{"compound": "Cl4 O2 Rb2 Ru1", "space_group": "I4/mmm", "method": "GW (G₀W₀@r²SCAN)", "calculated band gap [eV]": 4.3}